At the r2SCAN level, Hf₂W₇Bi (space group No. 123) shows an E_f of 0.03 eV/atom.
At the r2SCAN level, Ti₃C₂ (space group No. 164) shows an E_f of -0.85 eV/atom.
At the r2SCAN level, In₃O₄ (space group No. 71) shows an E_f of -1.59 eV/atom.
At the PBEsol level, NbMnP (space group No. 62) shows an E_f of -0.92 eV/atom.
At the r2SCAN level, Sr₃BiO₅ (space group No. 1) shows an E_f of -2.33 eV/atom.
At the r2SCAN level, Cu₃BO₆ (space group No. 62) shows an E_f of -1.03 eV/atom.
At the r²SCAN+U level, magnesium orthogermanate (space group No. 91) (non-spin-polarized) shows an E_f of -2.50 eV/atom.
According to r2SCAN, La5YGe4 (space group I4/mcm) has an E_f of -0.85 eV/atom.
At the r²SCAN+rVV10 level, CoPd4Sb2 (space group P63cm) shows an E_f of -0.30 eV/atom.
At the r2SCAN level, Sc₂MoO₆ (space group No. 19) shows an E_f of -3.07 eV/atom.
At the r²SCAN+rVV10 level, Cu₄Al₉Sb₃O₂₂F₂ (space group No. 2) (non-spin-polarized) shows an E_f of -2.44 eV/atom.
According to r2SCAN, CoGaAl₂ (space group No. 8) has an E_f of -0.31 eV/atom.
At the r2SCAN level, Sr2Cu2O5 (space group Pbam) shows an E_f of -1.76 eV/atom.
According to r2SCAN, Mn₂Ga₆P (space group No. 18) has an E_f of -0.18 eV/atom.
At the r2SCAN level, SrNdCo₃ (space group No. 36) shows an E_f of 0.14 eV/atom.
According to r²SCAN+rVV10, Hf2SnO6 (space group P21/c) has an E_f of -3.20 eV/atom.